At the HSE06 hybrid DFT level, Br on the Se site in Ge4Se3S in #2 (chemically ordered alloy, 2i site, 3 Ge neighbors, mean bond length 2.56 Å) shows a distance from the Br atom to its nearest neighbour, Ge (charge +1) of 2.64 Å, a displacement of the Br atom from the lattice site (charge +1) of 0.11 Å, a distance from the Br atom to its nearest neighbour, Ge (charge -1) of 2.62 Å and a displacement of the Br atom from the lattice site (charge -1) of 0.06 Å.